Calculated properties

r²SCAN+rVV10//rev-vdW-DF2 run on the reaction TiHF3* → TiF3* + H* on Al-terminated Al3Ti(110) (remark: this method puts whole depositions too far uphill; may include the slab's own magnetism) finished: reaction energy E_rxn, non-interacting separate adsorbates = 0.43 eV
HSE06-D3(BJ)//r²SCAN+rVV10 run on amorphous SiO2 with 4.1 OH per nm², reaction O-H* + SiHCl3 → O-SiHCl2* + HCl, 1.45 nm² cell (remark: not checked against measurements; one patch of a glass that a learned potential made; the reference surface relaxed to a lower form; the slab has a lower form) finished: energy of the adsorbed products relative to the separated reactants = -0.75 eV, E(separated products) − E(separated reactants) = -0.36 eV, desorption energy of the gaseous by-product = 0.39 eV
RPBE//rev-vdW-DF2 run on formation of C2H2* and CH* from CHCHCH* on the Ni/Si-terminated (111) facet of NiSi already carrying 13.0 Si adatoms per nm², cell cross-section 1.16 nm^2 (remark: not checked against measurements) finished: reaction energy E_rxn, non-interacting separate adsorbates = 0.46 eV
RPBE//rev-vdW-DF2 run on cyclo[C(CCH)CCHCHCHCH]* fragmentation to cyclo[C(C)CCHCHCHCH]* + CH* on the (110) surface of molybdenum (remark: not checked against measurements) finished: reaction energy E_rxn, non-interacting separate adsorbates = -0.06 eV
r²SCAN+rVV10//rev-vdW-DF2 run on the reaction CHCHCHCHC* → CCHCHCHC* + H* on Co(0001) (remark: not checked against measurements) finished: reaction energy E_rxn, non-interacting separate adsorbates = -0.30 eV
optB88-vdW//rev-vdW-DF2 run on MoOI(ads) → MoO(ads) + I(ads) on tetragonal MoSi2(110) (Mo/Si termination) (remark: this method puts whole depositions too far uphill) finished: reaction energy E_rxn, non-interacting separate adsorbates = 1.14 eV
optB88-vdW//rev-vdW-DF2 run on the reaction WF6* + Si* → WF5* + SiF* on W(110) (remark: this method puts whole depositions too far uphill; an adsorbed state has a lower form, perhaps behind a barrier) finished: reaction energy E_rxn, non-interacting separate adsorbates = -2.15 eV
rev-vdW-DF2 run on Cl atom transfer from adsorbed SiHCl to the Si-terminated TaSi2(10-12) surface, leaving SiH* (remark: not checked against measurements) finished: reaction energy E_rxn, non-interacting separate adsorbates = -0.40 eV
rev-vdW-DF2 run on elementary step CH2C(C)CC(CH)CH2* + O* → CH2C(C)CC(CH)CH* + OH* on Ru(10-15) (remark: not checked against measurements) finished: reaction energy E_rxn, non-interacting separate adsorbates = 0.83 eV
ωB97M-V//r²SCAN+rVV10 run on a-Al2O3 with a surface OH coverage of 7.2 per nm², reaction SiPh(OMe)3 → SiPh(OMe)2* + OMe* (SiPh(OMe)3 = trimethoxy(phenyl)silane), simulation cell cross-section 2.22 nm² (remark: not checked against measurements; a product has no bond to the surface, and might desorb; one patch of a glass that a learned potential made; the slab has a lower form) finished: energy of the adsorbed products relative to the separated reactants = -1.20 eV
RPBE//rev-vdW-DF2 run on CCCC(a) → 2 C2(a) over Rh(111) (remark: not checked against measurements) finished: reaction energy E_rxn, non-interacting separate adsorbates = 0.16 eV
rev-vdW-DF2 on r²SCAN+rVV10 geometries run on amorphous Y2Si2O7, reaction Si-O + H2O → Si-OH + H-O of one molecule with one Si-O bond, at one 1.66 Å bond picked as typical, with the attacked Si bonded to 4 O, and the leaving O to 1 Si and 2 Y at angles of 99° and 126° to the bond (remark: the same calculation in r2SCAN+rVV10 missed its lab check on reaction energies; a learned potential made the glass; other bonds change too; the search is unsure in glasses with a metal) finished: ΔE_rxn (vs. free molecule + empty glass, negative = favourable) = 0.74 eV
r²SCAN+rVV10 run on clean vicinal Si(001)-2×1 with rebonded SB steps, reaction AsH3(g) → AsH2* + H* (dissociative adsorption) at two neighbouring rebonded atoms at a step's foot (bare Si and bare Si), periodic surface cell, 4.73 nm² (remark: not checked against measurements; a structure isn't fully relaxed; the steps were kept buckled, though a level form with spins is lower in some methods) finished: product energy referenced to the separated reactants = -2.67 eV
rev-vdW-DF2 run on the reaction TiCl4* + AlH2* → AlH2Cl* + TiCl3* on Al-terminated γ-TiAl(110) (remark: this method puts whole depositions too far uphill; a bond is so stretched that an adsorbate may be little more than its pieces) finished: reaction energy E_rxn, non-interacting separate adsorbates = 0.00 eV
rev-vdW-DF2 run on cyclo[CH(SiCl3)CHCHCHCH](a) → Cp(a) + SiCl3(a) step on a CoSi(100) slab with mixed Co–Si termination (remark: not checked against measurements) finished: reaction energy E_rxn, non-interacting separate adsorbates = -0.92 eV
r²SCAN+rVV10//rev-vdW-DF2 run on reaction CH3NH2* → CH3* + NH2* on Si/Ti-terminated C54-TiSi2(131) (axes a < b < c) (remark: not checked against measurements) finished: reaction energy E_rxn, non-interacting separate adsorbates = -0.47 eV
rev-vdW-DF2 run on the reaction CH3C(CH)CH* → CH3CCH* + CH* on Al/Ni-terminated NiAl(110) (remark: not checked against measurements) finished: reaction energy E_rxn, non-interacting separate adsorbates = 0.14 eV
optB88-vdW//rev-vdW-DF2 run on the reaction Al(N(CH3)2)3* + TaCl5* → Al(N(CH3)2)3Cl* + TaCl4* on Al-terminated Al3Ta(110) (remark: this method puts whole depositions too far uphill; the program warned about an electronic state) finished: reaction energy E_rxn, non-interacting separate adsorbates = -0.72 eV
ωB97M-V//r²SCAN+rVV10 run on hydroxylated beta-Ga2O3 (010) surface with 5.8 terminal and 5.8 bridging OH groups per square nanometre, reaction O-H* + O-GaEt2* → (O)2GaEt* + C2H6 (later ligand exchange; following O-H* + GaEt3 → O-GaEt2* + C2H6; the grafted Ga is bonded to one O and one OH of the surface), periodic surface cell, 1.37 nm² (remark: not checked against measurements) finished: net reaction energy to the desorbed, separated products = -0.18 eV, best-site reaction energy, products separated = -0.28 eV, reaction energy with products still adsorbed = -0.60 eV, desorption energy of the gaseous product = 0.42 eV
r²SCAN+rVV10//rev-vdW-DF2 run on the reaction MoO(NH)* → MoO* + NH* on Mo/N-terminated β-Mo2N(001) (remark: this method puts whole depositions too far uphill) finished: reaction energy E_rxn, non-interacting separate adsorbates = 1.12 eV
rev-vdW-DF2//r²SCAN+rVV10 run on β-phase Si3N4 (0001) facet with areal densities [Si-H] = 6.0 nm⁻² and [NH] = 6.0 nm⁻², reaction Si-H* + aniline → Si-NHPh* + H2, simulation cell cross-section 1.50 nm² (remark: not checked against measurements) finished: energy of the adsorbed products relative to the separated reactants = -0.68 eV, E(separated products) − E(separated reactants) = -0.59 eV, desorption energy of the gaseous by-product = 0.09 eV
r²SCAN+rVV10//rev-vdW-DF2 run on the reaction Pt(CH3)2* + H* → Pt(CH3)* + CH4* on Si-terminated PtSi(011) (axes b < a < c) (remark: this method puts whole depositions too far uphill; a pose with a barely broken bond is lower) finished: reaction energy E_rxn, non-interacting separate adsorbates = 0.41 eV
optB88-vdW//rev-vdW-DF2 run on dissociation step *CCHCH(O)CHC → *CCHCHO + *CHC on the (111) facet of Ir (remark: not checked against measurements) finished: reaction energy E_rxn, non-interacting separate adsorbates = 0.09 eV
r²SCAN+rVV10//rev-vdW-DF2 run on the reaction CH3C* → CH2C* + H* on Cu(111) (remark: not checked against measurements) finished: reaction energy E_rxn, non-interacting separate adsorbates = 0.15 eV